Calculated properties

r2SCAN run on SnSr2N2 (space group Cmce, No. 64) finished: states at Fermi level with spin-orbit coupling = 0.05 per eV per atom